| Formula | Symmetry | Functional | Linear dichroism of the O K edge [Mb] | Depth of the O K edge's first peak under the conduction band by the Bethe-Salpeter equation [eV] |
|---|---|---|---|---|
| coesite (SiO2) | C2/c | BSE on r²SCAN | 1.42 | 0.0 |
| Y2ZrO5 | Pnma | BSE on r²SCAN | 1.77 | 0.3 |
| BaZn2O3 | Immm | BSE on r²SCAN | 1.54 | -1.8 |
| ThTa2O7 | C2/m | BSE on r²SCAN | 3.09 | 0.3 |
| delafossite LaCuO2 | R-3m | BSE on r²SCAN | 2.20 | 0.8 |